First-principles data

freestanding ZrO₂ membrane with (-101) faces and 8 cation layers, derived from the monoclinic P21/c polymorph, 35 Å² surface cell, 4 H₂O added to each of the top and bottom faces by r2SCAN on r2SCAN+rVV10 geometries (remark: not checked against measurements) -> formation energy relative to monoclinic P21/c bulk and gas-phase H₂O at 0 K -158.2 meV per cation
acid ionization [WO(O₂)₂(H₂O)₂](aq) ⇌ H⁺(aq) + [WO(O₂)₂(OH)(H₂O)]⁻(aq), ligand, in any protonation state: peroxide by r2SCAN-D4/SMD//B3LYP-D4 with 12 explicit outer waters (remark: the same calculation in ωB97M-V/SMD missed its lab check; the method's mean absolute error on like measurements is 2.6 log units) -> negative base-10 logarithm of the acid dissociation constant at 25 °C -0.2
Pca2_1 Hf₀.₅Zr₀.₅O₂ (011) slab in vacuum (4 cation layers), polar axis c, Hf and Zr in alternate planes, 1×2 cell, with 1 × (O²⁻ added on the positive face and O²⁻ taken off on the negative face) per 75 Å² cell, faces named by its polarization as cut by one-shot HSE06 on r2SCAN+rVV10 orbitals and geometries (remark: not checked against measurements; the film left that phase as it relaxed, and what it became depends on the search; the k-mesh can miss a band edge) -> ionization energy at the positive polar face 7.36 eV, ionization energy (IE) at the face with negative polarization charge 6.62 eV, electron affinity χ of the positively poled surface 2.32 eV, Eea (negatively polarised face) 1.58 eV, calculated band gap (counting any surface states) 5.04 eV
OH-terminated α-cristobalite SiO₂(101), 4.9 single SiOH/nm², reaction O-HfBr3* + NH3 → O-HfBr2(NH2)* + HBr (co-reactant's ligand exchange; following O-H* + HfBr4 → O-HfBr3* + HBr; the grafted Hf is bonded to one O and one OH of the surface), periodic surface cell, 1.63 nm² by r2SCAN+rVV10 -> lower limit of the transition-state imaginary frequency 196 1/cm
Ti on Ta's site in amorphous Ru37Ta37N26, mean over sites by PBEsol on r2SCAN geometries (remark: not checked against measurements; a learned potential made the glass; only 2 sites gave a value; sites were chosen for an easy hop of the host's atom) -> binding energy to a neighboring Ta vacancy (positive = attractive) -0.07 eV, vacancy exchange barrier with a neighboring Ta vacancy 1.13 eV, excess activation energy of vacancy-mediated hopping over Ta's own (hop barrier difference less vacancy binding) -0.36 eV
pristine GaAs(110), surface Ga atom (bonded to 3 As, and to N of the adsorbate; 0.1 Å below the adsorbate-free surface's top heavy atom; one of 2 alike) beside the adsorbed product of the step Hf(NMe2)4 → Hf(NMe2)3* + NMe2*, adsorbed at a surface density of 0.74 × 10¹⁴ per cm² by HSE06 ΔSCF on r2SCAN+rVV10 geometries (remark: its lab check passed, but had no case like this; its calibration, in a metal, may not carry over; the product may have lower forms) -> Ga 2p3/2 binding energy (referenced to the vacuum level of the adsorbate-free surface, calibrated to one measured line) 1121.62 eV
GeH(AsH₃) + H channel of gas-phase GeH₂(AsH₃) dissociation by B2GP-PLYP-D3(BJ)//ωB97X-D3(BJ) (remark: not checked against measurements) -> bond dissociation energy (BDE) at 0 K 2.86 eV
Ta (Im-3m, cubic), C interstitial migration by r2SCAN+rVV10 + harmonic transition-state theory on rescaled r2SCAN geometries and vibrations (remark: the same calculation in r2SCAN missed its lab check on diffusivities) -> log10 of the diffusion coefficient in m²/s at 100 °C -27.5, log10 of the diffusion coefficient in m²/s at 400 °C -18.2, log10 of the diffusion coefficient in m²/s at 800 °C -13.8, effective activation energy of diffusivity, −kB d(ln D)/d(1/T), at 400 °C 1.55 eV, log10 D0 (D0 in m²/s, T = 400 °C) -6.5
free pair of neutral helium and argon atoms, pair energy minus the sum of the isolated-atom energies, lowest state found by scalar-relativistic MP2 (remark: the same calculation in r2SCAN missed its lab check on noble gases' repulsion below 80 eV) -> two-body interaction energy at 1.2 Å separation 10.86 eV, two-body interaction energy at 1.3 Å separation 7.827 eV, two-body interaction energy at 1.4 Å separation 5.573 eV, two-body interaction energy at 1.5 Å separation 3.928 eV, two-body interaction energy at 1.6 Å separation 2.745 eV, two-body interaction energy at 1.8 Å separation 1.311 eV
Ru(0001) with an adatom, reaction Ru(hfac)* → Ru(hfac)(g) at the added Ru atom (originally bonded to 3 Ru), 1.57 nm^2 surface supercell by RPBE//r2SCAN+rVV10 (remark: not checked against measurements; another spin state is close in energy; its electronic state is in doubt) -> energy to desorb the etch product 2.10 eV
4H-SiC (P6₃mc, hexagonal), Si interstitial (Siᵢ), 4H polytype, charge +3, spin 1/2, about C3v symmetry, nucleus: Si with 4 C at 1.83 to 2.06 Å and 1 Si at 2.36 Å, 2.36 Å from the atom with the most spin, mean of 3 alike by r2SCAN on HSE06 geometries (remark: this charge is never the stable one) -> Voronoi spin population of the atom 0.036 electrons
N₂O adsorbed on H-terminated Ge(100)-(2×1) with one H per dimer atom, adsorbed as the whole molecule, 0.78 per square nanometre by r2SCAN+rVV10 -> adsorbate charge state from Bader charge analysis (net charge, electron gain negative) -0.04 e, shift in the local vacuum level above the surface upon adsorption 0.05 eV
diamond (C), Ge-vacancy complex (Va_{C}–Ge_{C}), spin state with total moment 1 μB for defect charge -1 and 0 μB for defect charge -2 by DD-r2SCAN -> mass-weighted structural difference ΔQ = (Σ mi ΔR_i²)^½ between charge states -1 and -2 0.22 amu^½ Å, largest atomic displacement between the -1 and -2 charge states 0.02 Å
the reaction C2H2* → CHC* + H* on N-terminated ε-TaN(10-11) by harmonic transition-state theory on rev-vdW-DF2 (remark: this method missed its lab check on barriers) -> log10 k_fwd (s⁻¹) at 200 °C 1.2, log10 k_fwd (s⁻¹) at 300 °C 3.3, log10 k_fwd (s⁻¹) at 400 °C 4.9, log10 of the reverse reaction rate per site in s⁻¹ at unit coverages and 300 °C 2.8, log10 of the reactive sticking probability at 300 °C 0.0
diffusion of the Si self-interstitial along the coincidence interface of Si-terminated CoSi2(111) with two sheets of graphene, surface cell ratio 3:7, relative rotation 10.9°, residual graphene strain 0.1% / 0.1% by rev-vdW-DF2 (remark: the same calculation in r2SCAN missed its lab check; an idealized interface; the defect's lowest form includes an antisite, and might come apart) -> segregation energy relative to the same defect in bulk CoSi₂ (negative = favourable) -1.67 eV
an intermediate of the gas-phase reaction MoOF4 + HOSiH2OSiH2OH → MoO(OSiH2OSiH2OH)F3 + HF, singlet, whose only reacting bonds are the old H-O and the new H-F, off the path; path: proton relay through the neighboring OH; second reactant: a molecular model of a pair of neighbouring silanols; surface modeled: silica by PW6B95-D3(BJ)//ωB97X-D3(BJ) (remark: not checked against measurements) -> 298 K enthalpy referenced to the isolated reactants -86.8 kJ/mol
fluorine-passivated α-Al₂O₃(0001) with 10.2 fluorine atoms per nm², ligand transfer F* + AlCl(CH3)2 → Cl* + AlF(CH3)2, which hands Cl to a top Al atom (originally bonded to 2 O and 2 F), 1.37 nm^2 surface supercell by r2SCAN+rVV10 (remark: not checked against measurements; the starting site has a lower form) -> adsorption energy of the unreacted molecule (negative = exothermic) -1.77 eV, overall reaction energy, separated reactants to separated products -0.02 eV, ΔE from separated reactants to adsorbed products, prior to desorption -2.04 eV, E_des of the gaseous product 2.02 eV
m-HfO₂, Rh on the Hf site (Rh_{Hf}), spin state with total moment 2 μB for defect charge +1 and 1 μB for defect charge 0 by hybrid DFT (HSE06) (remark: the spin is unsure; such energies were too low in their lab check) -> vertical emission energy for radiative capture of an electron by the defect in charge state +1 3.99 eV, vertical photoionization energy for electron emission from charge state 0 5.55 eV
amorphous In-Ga-Zn-O (In:Ga:Zn = 3:1:1), In atom (bonded to 6 O at 2.06 to 2.57 Å), defect-free quenched configuration #4 by LAK on r2SCAN geometries (remark: such values missed their lab check, which had only other elements; a learned potential made the glass) -> C_Q(¹¹⁵In) 279 MHz
reactant complex of the gas-phase ligand exchange Ni(tmeda)Cl2 + SiH2Cl2 → NiH(tmeda)Cl + SiHCl3, triplet; tmeda: tetramethylethylenediamine by r2SCAN-D4//ωB97X-D3(BJ) (remark: not checked against measurements) -> 298 K enthalpy referenced to the isolated reactants -20.1 kJ/mol
monoclinic Ga₂O₃, N on the O site (N_{O}), charge -1, on the O site with 4 Ga at 1.87 to 2.07 Å, atom: Ga with 1 N at 1.85 Å and 3 O at 1.87 Å, 1.8 Å from the defect by r2SCAN ΔSCF (remark: such values missed their lab check, which had only other elements) -> Ga 2p XPS chemical shift vs. the equivalent site in the defect-free crystal -0.90 eV, ΔEB(Ga 2p) relative to the perfect-crystal Ga site average -0.86 eV, initial-state Ga 2p binding-energy shift with respect to the corresponding site in the pristine crystal -0.75 eV, final-state contribution to the Ga 2p core-level shift relative to the same site in the perfect crystal -0.15 eV
CuBaN (C2/c, monoclinic), r²SCAN geometry, b < c < a setting by DFT (r2SCAN) (remark: its Fermi surface is small, so slight doping could change this greatly; it has a gap, or nearly one, in some functional, so may be no metal) -> vF (Fermi-surface average) 2.24 ×10⁵ m/s
gas-phase reaction AlH2(MeCp) → AlH3 + cyclo[C(CH2)CHCHCHCH] by transition-state theory on ωB97M(2)//PBE0-D3(BJ) with Lindemann falloff (remark: the same calculation in ωB97M-V missed its lab check on main-group rates; the saddle lies below the separated products; a bond opens before this saddle, over an unknown barrier) -> common logarithm of an upper bound to k in s⁻¹ at 300 °C, N₂ bath gas at 100 Pa -5.1
cleavage of free RuOBr₃⁺ into RuBr₃ and O with the charge retained on the O fragment by ωB97M-V//ωB97X-D3(BJ) (remark: not checked against measurements) -> 0 K dissociation energy 8.23 eV